Calculations on full-Heusler GeMn2V with PBEsol yield a compression modulus of 250 GPa. With r2SCAN+U, we obtain for MnTiO3 in R3c a compression modulus of 172 GPa. As measured, it has a bulk modulus of 158 GPa (LiNbO3 type, MnTiO3 II). With r2SCAN+rVV10, we obtain for Ag2Rb2Se4Sn in C222, No. 21 a compression modulus of 20 GPa. With r2SCAN, we obtain for IrLa5Sb2 in Pnma, No. 62 a compression modulus of 54 GPa. With r2SCAN+D4, we obtain for F2O3Te2 in P-1, No. 2 a compression modulus of 30 GPa. Calculations on Hf14ZrMoO32 in P1 with r2SCAN yield a compression modulus of 211 GPa. With r2SCAN, we obtain for NbO48Si15Zn16 in P1, No. 1 a compression modulus of 78 GPa. Calculations on SbTaTi in I4/mmm, No. 139 with r2SCAN yield a compression modulus of 120 GPa. Calculations on TaW4 in R-3m, No. 166 with r2SCAN yield a compression modulus of 297 GPa. With r2SCAN, we obtain for N3Sc4Zn in P6_3/mmc, No. 194 a compression modulus of 138 GPa. With r2SCAN+rVV10, we obtain for CuAu-ordered AlAs2Ga in P-4m2, No. 115 a compression modulus of 76 GPa. With r2SCAN+rVV10, we obtain for AlSSi in R-3m, No. 166 a compression modulus of 43 GPa. Calculations on Dy3Ni4Si4 in Immm, No. 71 with r2SCAN yield a compression modulus of 132 GPa. With r2SCAN, we obtain for Co8NiRh15S32 in R-3m, No. 166 a compression modulus of 104 GPa. Calculations on NbO4Tl3 in P6_3, No. 173 with r2SCAN yield a compression modulus of 5 GPa. With r2SCAN, we obtain for Ca3CuPd in P2_1/m, No. 11 a compression modulus of 37 GPa. Calculations on CsS2Sb in P2_1/c, No. 14 with r2SCAN yield a compression modulus of 16 GPa. With r2SCAN, we obtain for GaN3Zr4 in P6_3/mmc, No. 194 a compression modulus of 194 GPa. With r2SCAN, we obtain for O6Pr2Te in P2_12_12_1, No. 19 a compression modulus of 125 GPa. With r2SCAN, we obtain for Al3CoZr2 in R-3m, No. 166 a compression modulus of 125 GPa. With r2SCAN, we obtain for BaW2O6 in Cmcm a compression modulus of 173 GPa. With r2SCAN, we obtain for Ir2Mn in Cmcm, No. 63 a compression modulus of 262 GPa. Calculations on MnO32S7Te8 in P1, No. 1 with r2SCAN yield a compression modulus of 22 GPa. With r2SCAN, we obtain for beta-AgO3V in Cm, No. 8 a compression modulus of 89 GPa. With r2SCAN, we obtain for PdSc2 in Fd-3m, No. 227 a compression modulus of 95 GPa. With r2SCAN+U, we obtain for AgO6TaW in Ima2, No. 46 a compression modulus of 116 GPa. With r2SCAN+rVV10, we obtain for NiPb15S48 in P1, No. 1 a compression modulus of 19 GPa. With r2SCAN+rVV10, we obtain for CsGaP in Immm a compression modulus of 25 GPa. With r2SCAN+rVV10, we obtain for Ag3BiTe3 in R-3, No. 148 a compression modulus of 39 GPa. With r2SCAN+U, we obtain for MgV4O10 in P-1 a compression modulus of 74 GPa. With r2SCAN+rVV10, we obtain for Na2ZnCl4 in Pnma a compression modulus of 22 GPa. Calculations on Y4MgGa12 in Im-3m with r2SCAN+rVV10 yield a compression modulus of 77 GPa.